| compound | symmetry | case | expt. | theory | remark | result |
|---|---|---|---|---|---|---|
| KMgAs | P4/nmm, tetragonal | neutral As vacancy (V(As)), supercell size: 24 atoms, reference: pure elements | - | vdW-DF | doubtful: it includes the strain energy of another functional's geometry | E_f 4.09 eV |
| SnO | Pmn21 | sheet, 3 layers | bulk SnO (P4/nmm): smallest direct gap = 2.5 eV | PBE+D3(BJ) | - | calculated minimum vertical band gap 2.105 eV |